{"formula": "Na₄ZnSb₂", "sg": "R-3m, #166", "xc": "SOGGA", "formation energy [eV per atom]": -0.25}
{"formula": "BiNbO₄", "sg": "Cmcm, #63", "xc": "DFT-LDA", "remark": "doubtful: it includes the strain energy of another functional's geometry", "formation energy [eV per atom]": -2.28}
{"formula": "Hf₂VSi₂Ge", "sg": "Cmmm, #65", "xc": "r2SCAN meta-GGA", "formation energy [eV per atom]": -0.33}
{"formula": "C₁₀H₅ClS₃", "sg": "P-1, #2", "xc": "BEEF-vdW", "remark": "doubtful: it includes the strain energy of another functional's geometry", "formation energy [eV per atom]": 0.04}
{"formula": "PbCO3", "sg": "Pmmn", "lab value": "PbCO3 (cerussite, Pnma): formation enthalpy -699.2 kJ/mol (298.15 K)", "xc": "DFT-LDA", "remark": "doubtful: it includes the strain energy of another functional's geometry", "formation energy [eV per atom]": -1.57}
{"formula": "Cd2MgS3", "sg": "I4/mmm", "xc": "DFT (PBEsol)", "formation energy [eV per atom]": -0.84}
{"formula": "Sn₃GeSe₄", "sg": "P2/c, #13", "xc": "rMS-RPBEl", "formation energy [eV per atom]": -0.26}
{"formula": "Pb₃SiO", "sg": "Pm-3m, #221", "xc": "HSE06 hybrid DFT", "formation energy [eV per atom]": 0.05}
{"formula": "VMnNi2", "sg": "I4/mmm", "xc": "DFT (PBEsol)", "remark": "doubtful", "formation energy [eV per atom]": -0.19}
{"formula": "Y2Pt2In", "sg": "P4/mbm", "xc": "r2SCAN meta-GGA", "formation energy [eV per atom]": -1.21}
{"formula": "Au₆Cu₂Zn", "sg": "Fmmm, #69", "xc": "r2SCAN meta-GGA", "formation energy [eV per atom]": -0.09}
{"formula": "TaV₃Au₈", "sg": "Immm, #71", "xc": "r2SCAN meta-GGA", "formation energy [eV per atom]": 0.03}
{"formula": "Be₆CdHgS₈", "sg": "F-43m, #216", "xc": "SCAN", "formation energy [eV per atom]": -0.96}
{"formula": "Ti2Fe2Rh2GaAl", "sg": "P-4m2", "xc": "DFT (PBEsol)", "formation energy [eV per atom]": -0.74}
{"formula": "K₂MgI₄", "sg": "Cmmm, #65", "xc": "PET-OMAD-S+D3(BJ) (machine-learned potential)", "formation energy [eV per atom]": -1.56}
{"formula": "Ge₂Te₃", "sg": "Pnma, #62", "xc": "rev-vdW-DF2", "formation energy [eV per atom]": -0.02}